pristine TiN(100), reaction [C3H3N2]* + Ru(tmm)(CO)3 → [C3H3N2]Ru(tmm)(CO)2* + CO (Ru(tmm)(CO)3 = tricarbonyl(trimethylenemethane)ruthenium) at a full inhibitor layer of imidazole (bound by imidazole → C3H3N2* + ½ H2; 3.9 per nm²), less one molecule per cell,, supercell area of 1.78 nm²
functional: optB88-vdW//r²SCAN+rVV10
remark: not checked against measurements
reaction energy before product desorption, relative to the separated reactants: -0.66 eV
overall energy change of reaction from isolated reactants to isolated products: -0.75 eV

aminated monoclinic HfO2(001) surface with 3.8 NH2 and 3.8 OH groups per nm² (all in bridging sites), reaction O-H* + SiMe3(NMe2) → O-SiMe3* + HNMe2 (SiMe3(NMe2) = (dimethylamino)trimethylsilane), 1.06 nm² supercell, gas pressure 10 Pa
functional: transition-state theory on r²SCAN+rVV10
remark: this method missed its lab check on sticking probabilities; an approximate top, which may be no true saddle; the slab has a lower form; with estimated vibrations
base-10 logarithm of the per-site net rate in s⁻¹ at 150 °C, assuming no competing reactions: -19.0
base-10 logarithm of the per-site net rate in s⁻¹ at 250 °C, assuming no competing reactions: -16.0
base-10 logarithm of the per-site net rate in s⁻¹ at 350 °C, assuming no competing reactions: -14.0
base-10 logarithm of the per-site net rate in s⁻¹ at 450 °C, assuming no competing reactions: -12.5

amorphous SiO2 with 4.1 OH per nm², reaction O-[C4H12NSi]* + Mo(NMe2)4 → O-Mo(NMe2)3* + [C4H12NSi]NMe2 (Mo(NMe2)4 = tetrakis(dimethylamido)molybdenum) at a full inhibitor layer of bis(dimethylamino)dimethylsilane (bound by SiMe2(NMe2)2 + H* → SiC4H12N* + C2H7N; 2.1 per nm²), less one molecule per cell,, 1.45 nm² cell
functional: rev-vdW-DF2//r²SCAN+rVV10
remark: not checked against measurements; one patch of a glass that a learned potential made; the reference layer relaxed to a lower form; the slab has a lower form
reaction energy before product desorption, relative to the separated reactants: 0.31 eV
overall energy change of reaction from isolated reactants to isolated products: 0.86 eV